First-principles data

crystal; symmetry; functional; formation energy [eV per atom]; measured
nickel iodate (Ni(IO₃)₂); Pa-3, no. 205; r²SCAN+U; -0.60; Ni(IO3)2 (phase not stated): formation enthalpy = -124.5 kcal/mol (298 K)